Calculated properties

YScO2Te (space group P2_1/m) / r²SCAN / EFG V_zz (Te): -4.95 ×10²¹ V/m² / Te quadrupolar asymmetry parameter η_Q: 0.47
Na3Sc3TiS8 (space group R-3m) / r²SCAN / EFG V_zz (Na): -0.39 ×10²¹ V/m² / Na quadrupolar asymmetry parameter η_Q: 0.09 / magnitude of the Na quadrupole coupling constant: 0.979 MHz / Na NQR frequency ν_NQR (highest line): 0.490 MHz / EFG V_zz (Sc): 0.44 ×10²¹ V/m² / Sc quadrupolar asymmetry parameter η_Q: 0.52
LaIrPdSn2 (space group P2_1/m) / r²SCAN / EFG V_zz (La): 6.16 ×10²¹ V/m² / La quadrupolar asymmetry parameter η_Q: 0.11 / magnitude of the La quadrupole coupling constant: 30.7 MHz / La NQR frequency ν_NQR (highest line): 6.56 MHz / EFG V_zz (Pd): 6.86 ×10²¹ V/m² / Pd quadrupolar asymmetry parameter η_Q: 0.28
Ti3InN (space group Cmcm) / r²SCAN / EFG V_zz (In): 17.4 ×10²¹ V/m² / In quadrupolar asymmetry parameter η_Q: 0.28 / magnitude of the In quadrupole coupling constant: 325 MHz / In NQR frequency ν_NQR (highest line): 53.8 MHz / EFG V_zz (N): 0.94 ×10²¹ V/m² / N quadrupolar asymmetry parameter η_Q: 0.15
Nb4C2SbS (space group P-6m2) / r²SCAN / EFG V_zz (C): 0.37 ×10²¹ V/m² / C quadrupolar asymmetry parameter η_Q: 0.00 / EFG V_zz (Sb): -16.0 ×10²¹ V/m² / Sb quadrupolar asymmetry parameter η_Q: 0.00 / magnitude of the Sb quadrupole coupling constant: 210 MHz / Sb NQR frequency ν_NQR (highest line): 63.0 MHz
Y2RuGe (space group Amm2) / r²SCAN / EFG V_zz (Ru): -7.71 ×10²¹ V/m² / Ru quadrupolar asymmetry parameter η_Q: 0.64 / magnitude of the Ru quadrupole coupling constant: 85.8 MHz / Ru NQR frequency ν_NQR (highest line): 24.1 MHz / EFG V_zz (Ge): 1.24 ×10²¹ V/m² / Ge quadrupolar asymmetry parameter η_Q: 0.81
Mn3Rh4Sn (space group I4/mmm) / r²SCAN / EFG V_zz (Rh): 0.59 ×10²¹ V/m² / Rh quadrupolar asymmetry parameter η_Q: 0.78 / EFG V_zz (Sn): 1.14 ×10²¹ V/m² / Sn quadrupolar asymmetry parameter η_Q: 0.00
Ba3Al2(HPO3)6 (space group R-3) / r²SCAN / EFG V_zz (Ba): -10.4 ×10²¹ V/m² / Ba quadrupolar asymmetry parameter η_Q: 0.85 / magnitude of the Ba quadrupole coupling constant: 59.3 MHz / Ba NQR frequency ν_NQR (highest line): 33.0 MHz
Cu2MnTiS4 (space group I-42m) / r²SCAN / EFG V_zz (S): -1.45 ×10²¹ V/m² / S quadrupolar asymmetry parameter η_Q: 0.62 / magnitude of the S quadrupole coupling constant: 2.43 MHz / S NQR frequency ν_NQR (highest line): 1.29 MHz
NiBiAs (space group P2_1/c) / r²SCAN / EFG V_zz (Ni): 1.47 ×10²¹ V/m² / Ni quadrupolar asymmetry parameter η_Q: 0.82 / magnitude of the Ni quadrupole coupling constant: 5.75 MHz / Ni NQR frequency ν_NQR (highest line): 3.18 MHz / EFG V_zz (Bi): -18.2 ×10²¹ V/m² / Bi quadrupolar asymmetry parameter η_Q: 0.40
RbAgZrSe2S (space group P2_1/m) / r2SCAN+rVV10 / EFG V_zz (Rb): 2.65 ×10²¹ V/m² / Rb quadrupolar asymmetry parameter η_Q: 0.88 / magnitude of the Rb quadrupole coupling constant: 8.55 MHz / Rb NQR frequency ν_NQR (highest line): 4.80 MHz / EFG V_zz (Ag): -1.26 ×10²¹ V/m² / Ag quadrupolar asymmetry parameter η_Q: 0.40
Na2ZnSbH (space group P2_1/m) / r²SCAN / EFG V_zz (Zn): 14.6 ×10²¹ V/m² / Zn quadrupolar asymmetry parameter η_Q: 0.19 / magnitude of the Zn quadrupole coupling constant: 43.1 MHz / Zn NQR frequency ν_NQR (highest line): 12.8 MHz / EFG V_zz (Sb): 8.96 ×10²¹ V/m² / Sb quadrupolar asymmetry parameter η_Q: 0.31